{"formula": "AuLi3Na2S3", "sg": "C2/m", "xc": "an optimally tuned hybrid (PBE-based)", "tuned amount of Fock exchange in the short range [%]": 41.6, "spatial spread of the Wannier orbital on which the hybrid functional is tuned [Å²]": 1.96}
{"formula": "AlFeBaSe4", "sg": "P1", "xc": "r2SCAN+rVV10", "E_form [eV/atom]": -1.24}
{"formula": "MnRe2B2", "sg": "P4/mbm", "case": "no spin", "xc": "DFT (r2SCAN)", "V/N [Å3/atom]": 10.0}
{"formula": "nickel rhodite", "sg": "Imma", "xc": "DFT (r2SCAN)", "net magnetic moment μ [Bohr magnetons per atom]": 0.00}
{"formula": "RaTlCl3", "sg": "Pnma", "xc": "DFT (r2SCAN)", "V/N [Å3/atom]": 34.3}
{"formula": "CoFe2Mn3", "sg": "P3m1", "xc": "DFT (r2SCAN)", "net magnetic moment μ [Bohr magnetons per atom]": 0.05}
{"formula": "gadolinium dioxymonocyanamide", "sg": "P-3m1", "xc": "DFT (PBE)", "E_form [eV/atom]": -2.11}
{"formula": "Na2Fe3O5", "sg": "P-3m1", "xc": "PBE+U", "calculated density [g/cm³]": 4.32, "DOS at EF [per eV per atom]": 0.18}
{"formula": "LaNiAm2O6", "sg": "P2/m", "xc": "DFT (r2SCAN)", "V/N [Å3/atom]": 13.6}
{"formula": "SnAuDy", "sg": "F-43m", "xc": "DFT (r2SCAN)", "remark": "4f levels left out", "theoretical energy band gap [eV]": 0.14}
{"formula": "CuLaO3", "sg": "Imma", "xc": "a study of an altermagnet's splitting in HSE06 (with r2SCAN's k-mesh correction)", "remark": "from a coarse k-mesh", "mean altermagnetic spin-splitting energy calculated with the HSE06 hybrid functional [eV]": 0.033}
{"formula": "Sn3Os3Si4", "sg": "Im-3m", "xc": "DFT (PBE)", "calculated density [g/cm³]": 9.57, "formation energy with respect to competing phases [meV per atom]": 178, "crystal binding energy relative to isolated atoms [eV/atom]": 5.41, "DOS at EF [per eV per atom]": 0.42}
{"formula": "Ta4Ni2O11", "sg": "P1", "xc": "DFT (PBE)", "net magnetic moment μ [Bohr magnetons per atom]": 0.12}
{"formula": "Ca2PH", "sg": "R-3m", "xc": "r2SCAN+rVV10", "calculated density [g/cm³]": 2.15, "crystal binding energy relative to isolated atoms [eV/atom]": 3.55}
{"formula": "CoBa2Ge2O7", "sg": "P-421m", "xc": "DFT (r2SCAN)", "E_form [eV/atom]": -2.28}
{"formula": "Cr3SCl7", "sg": "P3m1", "xc": "r2SCAN+rVV10", "remark": "the magnetic order is undecided", "maximum local moment m_max [Bohr magnetons]": 2.73, "μ_0M_s [T]": 0.45, "energetic preference for ferromagnetism over the lowest-lying alternative ordering [meV per magnetic atom]": 0.0}
{"formula": "Nb9Se", "sg": "Cmcm", "xc": "r2SCAN+rVV10", "E_form [eV/atom]": -0.15}
{"formula": "Th2CTe2", "sg": "R-3m", "xc": "HSE06+D3", "calculated density [g/cm³]": 9.08}
{"formula": "MgLiF3", "sg": "R3c", "xc": "DFT (PBE)", "V/N [Å3/atom]": 10.4}
{"formula": "Pa2Au2In", "sg": "P4/mbm", "case": "no spin", "xc": "DFT (r2SCAN)", "E_form [eV/atom]": -0.35}
{"formula": "Li2O", "sg": "P4/nmm", "xc": "hybrid DFT (HSE06)", "theoretical smallest valence-to-conduction band separation at the same k-point [eV]": 6.82}
{"formula": "FeLaCs8", "sg": "P-3m1", "xc": "DFT (r2SCAN)", "V/N [Å3/atom]": 86.0}
{"formula": "U3B16", "sg": "Amm2", "xc": "DFT (PBE)", "net magnetic moment μ [Bohr magnetons per atom]": 0.22}
{"formula": "Li4MgNiSn2", "sg": "R3m", "xc": "DFT (r2SCAN)", "E_form [eV/atom]": -0.36}